DFT results

formula; symmetry; case; theory; remark; γ_surf [J/m^2]; expt.
hcp Cd; P63/mmc; (0001) surface, 10.6 Å film; SCAN; doubtful: it includes the strain energy of another functional's geometry; 0.27; Cd (phase not stated): mean surface energy = 0.67 J/m² (573 K)
ordered Mg₀.₅Zn₀.₅O (112̄0); R3̄m; 4.6 Å film; MACE-MPA-0+D3(BJ) (machine-learned potential); -; 2.25; -